4H-SiC (P63mc), C on Si's site next to Ti on Si's site, 4H polytype, charge -1, spin 1/2, on the quasi-cubic site of Si and the quasi-cubic site of Si, about C1 symmetry, nucleus: C with 4 C at 1.60 to 1.68 Å, part of the defect, 3.1 Å from the atom with the most spin; r2SCAN on HSE06 geometries; Voronoi spin population of the atom: 0.034 electrons
ferroelectric orthorhombic HfO2, complex of a N-for-O substitution and an interstitial H atom, charge -1, spin 1/2, on the O site with 3 Hf at a mean 2.10 Å, about C1 symmetry, nucleus: Hf with 7 O at 2.06 to 2.22 Å, 3.54 Å from the atom with the most spin; HSE06 hybrid DFT (remark: this charge is never the stable one; the electron may be partly the host's own); Voronoi spin population of the atom: 0.022 electrons; s-orbital spin population in the atom's PAW sphere: 0.001 electrons; atomic d spin population ρ_d (PAW sphere): 0.021 electrons